Calculated properties

zincblende indium arsenide in #216, substitutional Sr on the In site (Sr$_{In}$) / DD-RSH-CAM (remark: this method missed its lab check) / minimum stable charge q$_{min}$ -1 e
4H-silicon carbide, substitutional Cu on the C site (Cu$_{C}$), at the 2a Wyckoff position with 4 Si nearest neighbours, average distance 1.89 Å / DD-RSH-CAM (remark: a further charge may be stable; a charge may not be stable; this method missed its lab check) / minimum stable charge q$_{min}$ -2 e
rhombohedral ZnInGaO$_{4}$ (indium gallium zinc oxide) in #160, substitutional Sr on the In site (Sr$_{In}$) / DD-RSH-CAM (remark: a lower state may be missing; a further charge may be stable; this method missed its lab check) / minimum stable charge q$_{min}$ -1 e
trigonal tellurium, interstitial C (C$_{i}$) / DD-RSH-CAM (remark: a lower state may be missing; this method missed its lab check) / minimum stable charge q$_{min}$ -1 e
2H-MoSe2 in P63/mmc, interstitial H / hybrid DFT (HSE06) (remark: a charge may not be stable; not checked against measurements) / minimum stable charge q$_{min}$ -1 e
rhombohedral barium titanate, substitutional Fe on the Ba site (Fe$_{Ba}$) / hybrid DFT (HSE06) (remark: the carriers may be the host's own; a charge may not be stable; a further charge may be stable; this method missed its lab check) / minimum stable charge q$_{min}$ -2 e
alpha-silicon nitride in #159, substitutional Re on the Si site (Re$_{Si}$), Wyckoff position 6c, coordinated by 4 N at an average distance of 1.74 Å / hybrid DFT (HSE06) (remark: a charge may not be stable; the carriers may be the host's own) / minimum stable charge q$_{min}$ -5 e
rutile germanium dioxide in #136, interstitial P (P$_{i}$) / DD-RSH-CAM (remark: a lower state may be missing; a charge may not be stable; a further charge may be stable; this method missed its lab check) / minimum stable charge q$_{min}$ -1 e
bixbyite yttrium oxide, substitutional Sr on the Y site (Sr$_{Y}$), at the 8a Wyckoff position with 6 O nearest neighbours, average distance 2.28 Å / DD-RSH-CAM (remark: a lower state may be missing; a further charge may be stable; this method missed its lab check) / minimum stable charge q$_{min}$ -1 e
hexagonal boron nitride, substitutional Rh on the B site (Rh$_{B}$) / DD-RSH-CAM / minimum stable charge q$_{min}$ -3 e
rhombohedral YOF in R-3m, interstitial Si / r2SCAN with HSE06 band edges (remark: a lower state may be missing; a further charge may be stable) / minimum stable charge q$_{min}$ -2 e
zincblende gallium antimonide, interstitial B (B$_{i}$) / hybrid DFT (HSE06) (remark: a lower state may be missing; this method missed its lab check) / minimum stable charge q$_{min}$ -1 e
fluorite calcium fluoride, substitutional W on the Ca site (W$_{Ca}$) / hybrid DFT (HSE06) (remark: a further charge may be stable) / minimum stable charge q$_{min}$ 0.00 e
wurtzite indium nitride, interstitial P (P$_{i}$) / hybrid DFT (HSE06) (remark: a lower state may be missing; this method missed its lab check) / minimum stable charge q$_{min}$ 0.00 e
wurtzite CdS in P63mc, P on S's site / DD-RSH-CAM (remark: this method missed its lab check) / minimum stable charge q$_{min}$ -1 e
β-Ga2O3 in C2/m, interstitial Ni / DD-RSH-CAM (remark: a lower state may be missing; a further charge may be stable; this method missed its lab check) / minimum stable charge q$_{min}$ 0.00 e